Computed values

- hafnium zirconium oxide HfZrO4 (space group Pc), pair made of a tantalum atom occupying a hafnium lattice site and a magnesium atom occupying a hafnium lattice site, polar orthorhombic phase, Hf and Zr in alternate (001) planes, charge -2, spin 1/2, about C1 symmetry, nucleus: Zr with 7 O at 2.04 to 2.27 Å, 3.41 Å from the atom with the most spin: hybrid DFT (HSE06) Voronoi atomic spin population ρ 0.011 electrons, atomic s spin population ρ_s (PAW sphere) 0.003 electrons, d contribution to the site's PAW-sphere spin magnetisation 0.008 electrons